crystal; symmetry; theory; remark; result
SrLa2SnO6; R3; r2SCAN; -; "electrons per atom (filled shells, La 5d) 1.2; band centre from the valence band top (filled shells, La 5d) -1.82 eV; electrons per atom (filled shells, La 4f) 0.2; band centre from the valence band top (filled shells, La 4f) -1.04 eV; electrons per atom (filled shells, Sn 5s) 0.7; band centre from the valence band top (filled shells, Sn 5s) -5.44 eV"
NaMn(CN)3; R-3; r2SCAN; -; "gap slope with pressure -78.2 meV/GPa; theoretical gap slope with log volume 2.69 eV; theoretical least direct gap slope with log volume 1.73 eV; log moment slope with log volume 0.20; hydrostatic bulk modulus 34.3 GPa"
LaNi4Ga6; P-6m2; r2SCAN; metallic, and in good metals electrons carry most of the heat; "bulk over shear modulus 2.33; longitudinal sound speed 4.97 km/s; transverse sound speed 2.60 km/s; mean sound speed 2.91 km/s; Debye temperature 351 K; minimum lattice thermal conductivity 0.93 W/(m K)"
Y3Mn2Ge7; Cmmm; r2SCAN; -; net magnetic moment 0.00 μB per atom
Ho5NiPb3; P63/mcm; r2SCAN; -; "shear modulus 37.2 GPa; Young's modulus 93.7 GPa; Poisson ratio 0.26; density 10.6 g/cm³; hydrostatic bulk modulus 63.8 GPa; universal anisotropy index 0.13"
ZnSnP14; Pnma; r2SCAN; -; bulk modulus 30 GPa
NbW2MoS8; Pmm2; r2SCAN+rVV10; -; "width of hyperbolic range 0.18 eV; mean interband ε2 from 800 to 2500 nm 2.6"
FeRhGe; P4/nmm; r2SCAN; -; states at the Fermi level 0.27 per eV per atom
Sc7BiP5; Cmcm; r2SCAN; -; states at Fermi level with spin-orbit coupling 0.30 per eV per atom
Na2Pd2PaS4; C2/m; r2SCAN; -; states at Fermi level with spin-orbit coupling 0.15 per eV per atom
BaMn2Se3; Cmcm; r2SCAN+rVV10 shifted to the HSE06 gap; -; "refractive index at long wavelengths 2.55; electronic permittivity 6.50; refractive index at 589 nm 2.78; birefringence at long wavelengths 0.126; birefringence at 589 nm 0.252; onset of direct absorption at 1 per μm 2.43 eV"
AgPbAsO4; P-1; r2SCAN; -; "electrons per atom (filled shells, As 4s) 0.5; band centre from the valence band top (filled shells, As 4s) -9.27 eV; electrons per atom (filled shells, As 4p) 1.2; band centre from the valence band top (filled shells, As 4p) -5.51 eV; electrons per atom (filled shells, O 2p) 5.0; band centre from the valence band top (filled shells, O 2p) -3.37 eV"